Calculated properties

the reaction HCHO* → CH2* + O* on Mo(110) precovered with 1.7 PhEt per nm², 1.75 nm² cell, PhEt: ethylbenzene
functional: rev-vdW-DF2
remark: the search may have missed a lower arrangement of the layer
r(C···O) of the scissile bond in the transition structure: 1.89 angstrom
absolute value of the transition-state imaginary frequency, frozen slab: 498 cm⁻¹
transition-state net Bader charge of the adsorbate: -1.31 e
ΔZPE‡ (forward): -0.07 eV

scission of surface-bound COH into surface-bound OH and a carbon adatom on the Al termination of Ni₂Al₃(10-11)
functional: rev-vdW-DF2
r(C···O) of the scissile bond in the transition structure: 1.81 angstrom
absolute value of the transition-state imaginary frequency, frozen slab: 304 cm⁻¹
transition-state net Bader charge of the adsorbate: -2.65 e
ΔZPE‡ (forward): -0.02 eV

bond scission of adsorbed CH₃CO that gives CH₃C* and O* on iridium (100)
functional: rev-vdW-DF2
r(C···O) of the scissile bond in the transition structure: 1.99 angstrom
absolute value of the transition-state imaginary frequency, frozen slab: 419 cm⁻¹
transition-state net Bader charge of the adsorbate: -0.73 e
ΔZPE‡ (forward): -0.05 eV